Calculated properties

α-gallium nitride, (Mg_Ga + P_N) complex, charge 0, spin 1/2, about C3v symmetry, nucleus: Ga with 4 N at 1.91 to 1.96 Å, 3.74 Å from the atom with the most spin, mean of 6 alike by r²SCAN on HSE06 geometries -> quadrupole coupling eQVzz/h of ⁶⁹Ga -10.8 MHz, net spin on the atom (in its Voronoi cell) -0.001 electrons
β-gallium oxide (C2/m), (Be_Ga + Mg_Ga) complex, charge -1, spin 1/2, on the Ga site with 4 O at a mean 1.84 Å and the Ga site with 6 O at a mean 2.00 Å, about C1 symmetry, nucleus: Ga with 4 O at 1.83 to 1.86 Å, 3.53 Å from the atom with the most spin by r²SCAN on HSE06 geometries -> quadrupole coupling eQVzz/h of ⁶⁹Ga -18.0 MHz, net spin on the atom (in its Voronoi cell) -0.001 electrons